First-principles data

We ran r²SCAN+rVV10 on monoclinic CsSiF5 (#5) and found that its net magnetization is 0.0 μ_B/atom.